- 4H-SiC, As_{Si}–Si_{C} pair, 4H polytype, charge 0, spin 1/2, on the hexagonal site of C and the quasi-cubic site of Si, about Cs symmetry, nucleus: C with 4 Si at 1.88 to 1.89 Å, 5.25 Å from the atom with the most spin: r²SCAN on HSE06 geometries (remark: this charge is never the stable one; in a test radical the isotropic part was over 25% off the all-electron value) isotropic HFCC for ¹³C 11.4 MHz, axial component b of the carbon-13 hyperfine tensor (A∥ = a + 2b) 0.18 MHz